Computed values

Formula; Space group; System; Method; Remark; Result
Hf₅Ga₂N₃; R3̄m; neutral Ga vacancy defect, supercell size: 40 atoms, reference: pure elements; BEEF-vdW; doubtful: it includes the strain energy of another functional's geometry; formation energy 2.9 eV
Ta₃Si₄; I4/mmm; -; PBEsol; -; density of states within about 0.4 eV of the Fermi level 0.433 states/eV per atom
ScCoCuSn; F-43m; Au substituting for Cu, 1 in 8; r²SCAN+rVV10; -; substitution energy 0.0 eV
HfZr₂S₂Te₃Se; Cm; -; rVV10; -; bulk modulus 27 GPa